## tricarbonyl(1,3-cyclohexadiene)ruthenium adsorbed on amorphous Al2O3 with 7.2 OH per nm², undissociated, 0.90 molecules/nm²
r2SCAN+rVV10 results
remark: one small patch, and a learned potential made the glass; the surface is metastable, as it has a lower form
shortest bond from adsorbate O to surface Al: 2.30 Å
largest change in Ru-C bond length on adsorption: -0.026 Å
largest change in C-O bond length on adsorption: 0.012 Å